DFT results

YAlSe3 (space group C2/m) / r2SCAN, of the electrons alone, at long wavelengths / refractive index 2.437 / double refraction 0.065